{"compound": "YTlGeBr6", "space_group": "P312", "system": "(11-20) surface, 3.6 Å film", "method": "LDA", "remark": "doubtful: the cell's symmetry or starting geometry may have kept it from a lower structure", "theoretical band gap [eV]": 2.7}
{"compound": "Cu1 Mg3 Rh1 Y3 Zn1", "space_group": "P3", "system": "point defect Rh(Mg)×, vs. pure elements, 27 atoms/cell", "method": "r2SCAN+SOC", "remark": "doubtful: it includes the strain energy of another functional's geometry", "defect formation energy [eV]": -0.5}
{"compound": "Cd1 N2 Si1(010)", "space_group": "Pna21", "system": "film 10.0 angstroms in thickness", "method": "HISS", "electron affinity [eV]": 3.3}
{"compound": "Mo2 Ta1 W1", "space_group": "P4/mmm", "method": "GGA-PBEsol", "bulk modulus [GPa]": 274}